DFT results

Al3AsSb2 (P3m1), ε_[11-20] = -1.5%, uniaxial by GGA-PBE -> avg. transverse strain εT 0.347 %